First-principles data

crystal & symmetry & system & theory & calculated band-gap energy [eV] \\
\hline
Sn$_2$VTaS$_6$TeSe & P3m1 & (0001) biaxial strain, ε$_∥$ = +2.4%, ε$_⊥$ = 0 & vdW-DF-cx & 0.00 \\